Q: What does r2SCAN+rVV10 give for tetragonal mercury beryllium selenide Hg4BeSe5 (No. 82)?
A: The lowest antisite pair formation energy is 0.34 eV.

Task: estimate the r2SCAN meta-GGA result for orthorhombic intermetallic MnCo6Al5 (No. 65).
Answer: lowest antisite pair formation energy 0.10 eV

Task: estimate the r2SCAN meta-GGA result for Y5Pd2 (C2/c) (remark: another defect is cheaper).
Answer: lowest antisite pair formation energy 3.61 eV

Task: estimate the r2SCAN meta-GGA result for hexagonal hafnium indium nitride Hf2InN (No. 194).
Answer: lowest antisite pair formation energy 3.48 eV

Q: What does r2SCAN meta-GGA give for rhombohedral cobalt germanide Co3Ge2 (No. 166)?
A: The lowest antisite pair formation energy is 1.83 eV.

Task: estimate the r2SCAN meta-GGA result for C15 YIr2 (Fd-3m).
Answer: lowest antisite pair formation energy 4.57 eV

Q: What does r2SCAN+rVV10 give for Tl2PbS2 (P-3m1)?
A: The lowest antisite pair formation energy is 0.52 eV.

Q: What does r2SCAN meta-GGA give for tetragonal intermetallic NaZn11 (No. 141)?
A: The lowest antisite pair formation energy is 1.98 eV.

Q: What does r2SCAN meta-GGA give for cubic intermetallic VCo (No. 221)?
A: The lowest antisite pair formation energy is 1.03 eV.

Q: What does r2SCAN meta-GGA give for chalcopyrite LiInTe2 (I-42d)?
A: The lowest antisite pair formation energy is 0.93 eV.

Task: estimate the r2SCAN meta-GGA result for Hf2Mo3Si4 (Pnma).
Answer: lowest antisite pair formation energy 1.25 eV

Q: What does r2SCAN+rVV10 give for tetragonal silver cadmium aluminum selenide AgCd2AlSe4 (No. 121)?
A: The lowest antisite pair formation energy is 0.32 eV.

Q: What does r2SCAN meta-GGA give for orthorhombic strontium lanthanum silver sulfide SrLaAgS3 (No. 62) (elements: metals)?
A: The lowest antisite pair formation energy is 0.21 eV.

Task: estimate the r2SCAN+rVV10 result for triclinic rubidium lead oxide Rb2PbO2 (No. 2).
Answer: lowest antisite pair formation energy 0.96 eV

Task: estimate the r2SCAN meta-GGA result for orthorhombic iron cobalt boride FeCoB2 (No. 26).
Answer: lowest antisite pair formation energy -0.05 eV

Q: What does r2SCAN meta-GGA give for tetragonal manganese platinum antimonide MnPt7Sb2 (No. 139)?
A: The lowest antisite pair formation energy is 1.16 eV.

Q: What does r2SCAN+rVV10 give for orthorhombic yttrium gold telluride Y2AuTe (No. 63)?
A: The lowest antisite pair formation energy is 1.11 eV.

Q: What does r2SCAN meta-GGA give for kesterite Ag2ZnGeS4 (No. 82) (elements: metals)?
A: The lowest antisite pair formation energy is 0.57 eV.

Task: estimate the r2SCAN+rVV10 result for hexagonal lanthanum nickel arsenide LaNiAs (No. 194) (elements: metals) (remark: another defect is cheaper).
Answer: lowest antisite pair formation energy 2.59 eV

Task: estimate the r2SCAN meta-GGA result for LiBeAs (P4/nmm).
Answer: lowest antisite pair formation energy 1.65 eV

Q: What does r2SCAN meta-GGA give for tetragonal scandium zirconium antimonide ScZr2Sb (No. 82) (elements: metals)?
A: The lowest antisite pair formation energy is 0.08 eV.

Q: What does r2SCAN meta-GGA give for orthorhombic zirconium nickel germanide ZrNiGe2 (No. 63) (elements: metals)?
A: The lowest antisite pair formation energy is 0.64 eV.

Q: What does HSE06 hybrid DFT give for tetragonal magnesium cadmium zinc sulfide Mg2CdZnS4 (No. 121)?
A: The lowest antisite pair formation energy is 0.02 eV.

Q: What does r2SCAN+rVV10 give for rhombohedral lanthanum tin telluride La2SnTe (No. 166) (elements: metals)?
A: The lowest antisite pair formation energy is 0.11 eV.

Q: What does r2SCAN+rVV10 give for orthorhombic barium lutetium telluride BaLu2Te4 (No. 62)?
A: The lowest antisite pair formation energy is 2.47 eV.

Q: What does r2SCAN meta-GGA give for hexagonal intermetallic Zr6CoBi2 (No. 189)?
A: The lowest antisite pair formation energy is 1.77 eV.

Task: estimate the r2SCAN meta-GGA result for orthorhombic gadolinium cobalt germanide Gd3Co4Ge4 (No. 71) (elements: metals).
Answer: lowest antisite pair formation energy 1.63 eV

Q: What does r2SCAN meta-GGA give for BiAs3 (R-3m)?
A: The lowest antisite pair formation energy is 0.22 eV.

Q: What does r2SCAN meta-GGA give for tetragonal calcium manganese silicide CaMnSi (No. 129)?
A: The lowest antisite pair formation energy is 3.01 eV.

Q: What does r2SCAN meta-GGA give for monoclinic intermetallic Ta2Al3 (No. 12)?
A: The lowest antisite pair formation energy is 0.79 eV.

Q: What does r2SCAN meta-GGA give for orthorhombic copper antimonide Cu11Sb3 (No. 38)?
A: The lowest antisite pair formation energy is 0.59 eV.

Q: What does r2SCAN meta-GGA give for Cu2InBS4 (I-42m) (elements: metals)?
A: The lowest antisite pair formation energy is 1.09 eV.